Calculated properties

GGA-PBE predicts that NbLi3Te4 (#215) has a hole effective mass (harmonic mean over directions) of 1.138 m_e, an arithmetic mean of the Voigt and Reuss shear moduli of 4.87 GPa, an E_Hill of 12.31 GPa, a C11 of 21.98 GPa, a C12 of 2.11 GPa and a C44 of 2.89 GPa.

r2SCAN meta-GGA predicts that a sheet of ScAgP2S6 (P-31c) (1 layer) has a hole effective mass (harmonic mean over directions) of 3.945 m_e.

PBE+D3(BJ) gives a sheet of Sb2Se3 (Pnma) (4 layers) a hole effective mass (harmonic mean over directions) of 0.353 m_e.

DFT-LDA predicts that a two-dimensional (2D) nanosheet of Mo2S3Se (#10) (2 layers) has a hole effective mass (harmonic mean over directions) of 1.110 m_e.

SCAN gives ScSbSe2Te (#160) a hole effective mass (harmonic mean over directions) of 0.615 m_e.

PBEsol+D3 predicts that a two-dimensional (2D) nanosheet of In2SeS (#164) (3 layers) has a hole effective mass (harmonic mean over directions) of 2.062 m_e.

r2SCAN meta-GGA predicts that PdNaCsI2Br4 (#119) (remark: doubtful) has a hole effective mass (harmonic mean over directions) of 1.057 m_e.

rev-vdW-DF2 predicts that SnGeSeTe (R3m) (remark: doubtful) has a hole effective mass (harmonic mean over directions) of 0.158 m_e.

r²SCAN+SOC predicts that PtCs2Cl5F (#107) (remark: doubtful) has a hole effective mass (harmonic mean over directions) of 4.711 m_e.

GGA-PBE gives YLaCl6 (#174) (remark: doubtful) a hole effective mass (harmonic mean over directions) of 1.802 m_e.

GGA-PBE gives Ag3NbTe2S2 (Cmm2) a hole effective mass (harmonic mean over directions) of 0.557 m_e.

PBE+D3(BJ) gives Sn4S5Se3 (#8) a hole effective mass (harmonic mean over directions) of 0.830 m_e.